Computed values

Within BLYP, CaO$_2$ (calcium peroxide) (Pna2$_1$) (ε$_{biax}$ = -2% in the (001) plane) is found to have a theoretical bandgap energy of 3.14 eV.